{"compound": "Cu2CdGeS3Te", "space_group": "Cm", "system": "Pb substituting for Cu, 1 in 8", "method": "HSE06", "remark": "doubtful: it includes the strain energy of another functional's geometry", "substitutional energy [eV]": 1.75}
{"compound": "β-gallium selenide", "space_group": "P6₃/mmc", "system": "point defect Ni_Se, substituted fraction x = 1/16", "method": "LDA", "remark": "doubtful: it includes the strain energy of another functional's geometry", "substitutional energy [eV]": 3.09}